Computed values

Task: estimate the r2SCAN+rVV10 result for a single W adatom on the Al(111) surface whose outermost layer is one-quarter Ti (remark: the added element's arrangement is assumed).
Answer: nearest-neighbour distance to Al at the saddle point for the most facile hop 2.54 Å, saddle-point height over the outermost atom of the clean surface, lowest-energy hopping path 1.81 Å and absolute value of the Hirshfeld-projected spin moment on the adatom, easiest-hop TS 3.41 Bohr magnetons